Computed values

When the strontium vanadium nitride Sr2VN3 (C2/c) is calculated with DFT-r2SCAN, the mean LO phonon frequency ω_LO is 50 meV.

We ran r2SCAN+rVV10 and r2SCAN on Zn2P2S6 (C2/m) and found that its mean LO phonon frequency ω_LO is 27 meV.

When ordered Sr0.5Ca1.5Si (Pmc21) is calculated with DFT-r2SCAN, the mean LO phonon frequency ω_LO is 29 meV.

We ran r2SCAN+rVV10 and r2SCAN on ordered Sr0.5Ca0.5Se (R-3m) and found that its mean LO phonon frequency ω_LO is 29 meV.